Calculated properties

| formula | method | remark | result |
|---|---|---|---|
| Ti(0001)/rhombohedral Ga2O3(0001) Schottky contact | r2SCAN+rVV10 with HSE06 band edges | this method failed a lab check: a barrier's change between two metals on one substrate | Schottky barrier Φ_n 0.463 eV; Schottky barrier Φ_p 4.17 eV |
| NbSi2 on ZnSe(110) | r2SCAN with HSE06 band edges | this method failed a lab check: a barrier's change between two contacts on one III–V crystal; this method failed a lab check: a barrier's change between two nitrides or other such compounds on Si or Ge | Schottky barrier Φ_n 0.961 eV; Schottky barrier Φ_p 1.33 eV |
| R-3m PtCoO2(01-12) on P21/c LaVO4(011) | r2SCAN+rVV10 with HSE06 band edges | this method failed a lab check: a barrier's change between two metals on one substrate | Schottky barrier Φ_n 1.34 eV; Schottky barrier Φ_p 3.78 eV |
| NbC(100) contact to 1L-GaSe | r2SCAN+rVV10 with HSE06 band edges | this method failed a lab check: a barrier's change between two contacts, against spectra | Schottky barrier Φ_n 0.386 eV; Schottky barrier Φ_p 2.60 eV |
| BaAg2(112)/LaYO3(001) Schottky contact | r2SCAN+rVV10 with HSE06 band edges | this method failed a lab check: a barrier's change between two metals on one substrate | Schottky barrier Φ_n 2.79 eV; Schottky barrier Φ_p 3.57 eV |
| Nb(110)/CdZnTe2(100) [zincblende (110)] Schottky contact | r2SCAN+rVV10 with HSE06 band edges | this method failed a lab check: a barrier's change between two metals on one substrate | Schottky barrier Φ_n 0.102 eV; Schottky barrier Φ_p 1.43 eV |
| Hf(0001)/rhombohedral MoS2(0001) Schottky contact | r2SCAN+rVV10 with HSE06 band edges | this method failed a lab check: a barrier's change between two metals on one substrate | Schottky barrier Φ_n 0.646 eV; Schottky barrier Φ_p 0.765 eV |
| Pm-3m ScPt(110) on P63mc AlN(10-10) | r2SCAN+rVV10 with HSE06 band edges | this method failed a lab check: a barrier's change between two metals on one substrate | Schottky barrier Φ_n 2.83 eV; Schottky barrier Φ_p 2.81 eV |
| P63/mmc C(0001) on I-42m Cu2ZnGeSe4(101) | r2SCAN+rVV10 with HSE06 band edges | this method failed a lab check: a barrier's change between two metals on one substrate | Schottky barrier Φ_n -0.0818 eV; Schottky barrier Φ_p 0.877 eV |
| PtCoO2(01-12)/CdSnP2(100) Schottky contact | r2SCAN+rVV10 with HSE06 band edges | this method failed a lab check: a barrier's change between two metals on one substrate | Schottky barrier Φ_n 0.425 eV; Schottky barrier Φ_p 0.774 eV |
| Ru on BeTe(001) | r2SCAN with HSE06 band edges | this method failed a lab check: a barrier's change between two contacts on one III–V crystal; this method failed a lab check: a barrier's change between two nitrides or other such compounds on Si or Ge | Schottky barrier Φ_n 2.04 eV; Schottky barrier Φ_p 0.365 eV |
| TaC(100)/Ge2Sb2Te5(0001) Schottky contact | r2SCAN+rVV10 with HSE06 band edges | this method failed a lab check: a barrier's change between two metals on one substrate | Schottky barrier Φ_n -0.209 eV; Schottky barrier Φ_p 0.542 eV |
| K(110)/Si-ended La2SiO5(010) interface | r2SCAN+rVV10 with HSE06 band edges | - | Schottky barrier Φ_n 0.888 eV |
| Bi(0001) contact to 1L-PdS2 | r2SCAN+rVV10 with HSE06 band edges | this method failed a lab check: a barrier's change between two contacts, against spectra | Schottky barrier Φ_n 0.412 eV; Schottky barrier Φ_p 1.83 eV |
| Fm-3m Cu(100) on Fm-3m LuN(100) | r2SCAN+rVV10 with HSE06 band edges | this method failed a lab check: a barrier's change between two metals on one substrate | Schottky barrier Φ_n 0.00940 eV; Schottky barrier Φ_p 1.05 eV |
| monolayer SnO on Bi(0001) | r2SCAN+rVV10 with HSE06 band edges | this method failed a lab check: a barrier's change between two contacts, against spectra | Schottky barrier Φ_n 1.79 eV; Schottky barrier Φ_p 2.20 eV |
| TiAl(110)/PbZrO3(001) Schottky contact, fit 2 | r2SCAN+rVV10 with HSE06 band edges | this method failed a lab check: a barrier's change between two metals on one substrate | Schottky barrier Φ_n 0.279 eV; Schottky barrier Φ_p 3.25 eV |
| Os(0001) on Ca-ended CaZrO3(010) (orthorhombic perovskite structure) | r2SCAN+rVV10 with HSE06 band edges | - | Schottky barrier Φ_n 2.08 eV |
| LaRu2(110)/Bi2Al4O9(010) Schottky contact | r2SCAN+rVV10 with HSE06 band edges | this method failed a lab check: a barrier's change between two metals on one substrate | Schottky barrier Φ_n 0.304 eV; Schottky barrier Φ_p 3.56 eV |
| Rh(110)/Ga2AsP(100) [zincblende (110)] Schottky contact | r2SCAN+rVV10 with HSE06 band edges | this method failed a lab check: a barrier's change between two metals on one substrate | Schottky barrier Φ_n 0.958 eV; Schottky barrier Φ_p 0.802 eV |
| WTe2(001)/BeSe(111)B Schottky contact, fit 4 | r2SCAN+rVV10 with HSE06 band edges | this method failed a lab check: a barrier's change between two metals on one substrate | Schottky barrier Φ_n 2.69 eV; Schottky barrier Φ_p 0.643 eV |
| V3B4(001)/AlInP2(100) [zincblende (110)] Schottky contact | r2SCAN+rVV10 with HSE06 band edges | this method failed a lab check: a barrier's change between two metals on one substrate | Schottky barrier Φ_n 1.01 eV; Schottky barrier Φ_p 1.18 eV |
| Ti(0001) contact to 1L-WSSe (Se side down) | r2SCAN+rVV10 with HSE06 band edges | this method failed a lab check: a barrier's change between two contacts, against spectra | Schottky barrier Φ_n 0.900 eV; Schottky barrier Φ_p 1.03 eV |
| Sr5Ge3/SiGe(110) Schottky junction | r2SCAN with HSE06 band edges | - | Schottky barrier Φ_n 0.645 eV; Schottky barrier Φ_p 0.389 eV |
| Al(110)/Li3Sb(110) Schottky contact | r2SCAN+rVV10 with HSE06 band edges | this method failed a lab check: a barrier's change between two metals on one substrate | Schottky barrier Φ_n 0.334 eV; Schottky barrier Φ_p 0.695 eV |
| ZrSi2(021)/Y2SiO5(11-1) Schottky contact, fit 2 | r2SCAN+rVV10 with HSE06 band edges | this method failed a lab check: a barrier's change between two metals on one substrate | Schottky barrier Φ_n 2.56 eV; Schottky barrier Φ_p 4.00 eV |
| NdB6(111)/Ag2SeO4(001) Schottky contact | r2SCAN+rVV10 with HSE06 band edges | this method failed a lab check: a barrier's change between two metals on one substrate; 4f levels left out | Schottky barrier Φ_n 0.119 eV; Schottky barrier Φ_p 1.92 eV |
| Zr3Te(110)/PrScO3(100) Schottky contact | r2SCAN+rVV10 with HSE06 band edges | this method failed a lab check: a barrier's change between two metals on one substrate; 4f levels left out | Schottky barrier Φ_n 1.69 eV; Schottky barrier Φ_p 4.37 eV |
| Al(100)/SiSe2(010) Schottky contact | r2SCAN+rVV10 with HSE06 band edges | this method failed a lab check: a barrier's change between two metals on one substrate | Schottky barrier Φ_n 0.595 eV; Schottky barrier Φ_p 2.06 eV |
| Cu(111)/KCl(100) Schottky contact | r2SCAN+rVV10 with HSE06 band edges | this method failed a lab check: a barrier's change between two metals on one substrate | Schottky barrier Φ_n 2.75 eV; Schottky barrier Φ_p 3.85 eV |
| Ta(100)/BaAu2O4(100) Schottky contact, fit 2 | r2SCAN+rVV10 with HSE06 band edges | this method failed a lab check: a barrier's change between two metals on one substrate | Schottky barrier Φ_n 0.632 eV; Schottky barrier Φ_p 2.37 eV |
| Ir(111) contact to 1L-HfSe2 | r2SCAN+rVV10 with HSE06 band edges | the sheet didn't stay whole; this method failed a lab check: a barrier's change between two contacts, against spectra | Schottky barrier Φ_n 0.552 eV; Schottky barrier Φ_p 0.584 eV |